L10 MnGa (space group No. 123), (1 0 0) surface plane
functional: r2SCAN+rVV10
surface energy γ: 1.79 J/m²

hafnium zinc nitride Hf<sub>3</sub>ZnN (space group No. 221)
functional: r2SCAN+rVV10
mass density: 12.35 g/cm3
energy above the convex hull of competing phases: 187 meV/atom
cohesive energy of the solid: 6.14 eV/atom
density of states at the Fermi level: 0.45 per eV per atom

cadmium indium sulfide Cd<sub>3</sub>In<sub>2</sub>S<sub>6</sub> (space group No. 146)
functional: TASK
excess of the minimum direct energy gap over E<sub>g</sub> (DFT, TASK functional): 0.00 eV

thorium iridium bromide Th<sub>2</sub>IrBr<sub>2</sub> (space group No. 166)
functional: rev-vdW-DF2
heat of formation: -1.37 eV/atom

Li-Ti-Ga compound LiTiGa<sub>6</sub> (space group No. 123), (1 0 0) surface plane
functional: r2SCAN meta-GGA
surface energy γ: 0.87 J/m²

GaSiAs (space group No. 44)
functional: Boltzmann equation in r2SCAN+rVV10
wave-like tunneling fraction of the lattice thermal conductivity at 300 K from the Boltzmann transport equation with r2SCAN: 0.20 %
ratio of maximum to minimum directional lattice thermal conductivity at 300 K from the Boltzmann transport equation with the r2SCAN functional: 1.27
lowest principal lattice thermal conductivity at 300 K from the phonon Boltzmann equation with r2SCAN force constants: 31.62 W/mK
average frequency-normalised phonon linewidth at 300 K (Boltzmann transport, r2SCAN): 0.41 %
direction-averaged lattice thermal conductivity κ<sub>L</sub> at 300 K from dispersion-corrected r2SCAN: 34.8 W/mK

zirconium niobium antimonide ZrNbSb (space group No. 62)
functional: r2SCAN meta-GGA
calculated band gap: 0.00 eV

silver indium telluride AgIn<sub>5</sub>Te<sub>8</sub> (space group No. 111)
functional: an optimally tuned hybrid (PBE-based)
tuned short-range Fock exchange fraction α: 31.0 %
Wannier spread Ω of the orbital used for tuning: 3.47 Å²

Ba-Cd compound Ba<sub>2</sub>Cd<sub>17</sub> (space group No. 166)
functional: r2SCAN meta-GGA
cell volume per atom: 24.2 Å^3/atom

Sc2Sn2O7 (space group Pmmn)
functional: r2SCAN meta-GGA
mass density: 5.78 g/cm3
energy above the convex hull of competing phases: 141 meV/atom
cohesive energy of the solid: 5.76 eV/atom

KAgNb<sub>4</sub>P<sub>2</sub>S<sub>20</sub> (space group No. 1)
functional: HSEsol
cell volume per atom: 23.3 Å^3/atom

Li<sub>3</sub>GaSiO<sub>5</sub> (space group No. 33)
functional: HSE06 hybrid DFT
clamped-ion dielectric permittivity ε(∞): 2.69
lowest optical phonon frequency at Γ: 71 cm^-1
ω<sub>max</sub>(Γ) with LO–TO splitting: 1087 cm^-1